Computed values

Calculations on an O atom (neighbours In at 2.09 Å (which has 5 O), In at 2.12 Å (5 O), In at 2.15 Å (4 O); 2.46 Å from the defect) at an O vacancy (charge 0; the missing O was bonded to 3 In; nearest metals In at 1.7 Å, In at 1.9 Å, In at 2.0 Å, Zn at 3.1 Å and Zn at 3.4 Å) in InGaZnO₄ in a low-density amorphous state at 4.75 g/cm³ with HSE06 on r²SCAN geometries (remark: such values missed their lab check; a learned potential made the glass) yield an oxygen-17 quadrupolar coupling C_Q of 3.87 MHz and a quadrupolar asymmetry of 0.67.